{"compound": "cobalt (Co)", "space_group": "P6₃/mmc, No. 194", "system": "[12̄10]-oriented step edge, as found on vicinal surfaces inclined toward (101̄0), on the (101̄1) face, unreconstructed, terrace ending in a close pair of planes, one layer high, from the vicinal (30-32) surface with terraces 12.5 Å wide, lowest-energy edge termination in PBEsol, whose least coordinated atom is Co with 8 neighbours", "method": "RPBE on rescaled PBEsol geometries", "remark": "such dipoles came out smaller than the few measured ones", "step-induced dipole moment μ per edge repeat (μ > 0 lowers the work function) [D]": 0.024}